DFT results

vdW-DF3-opt2 predicts that HgAlSF (P3m1) has a minimum optical phonon frequency ω_min at the Γ point (imaginary modes negative) of 26.46 cm^-1.
r2SCAN gives ordered Cd0.75Hg0.25S0.25Te0.75 (P3m1) (-1.5% uniaxial strain along [11-20]) a minimum optical phonon frequency ω_min at the Γ point (imaginary modes negative) of 18.51 cm^-1.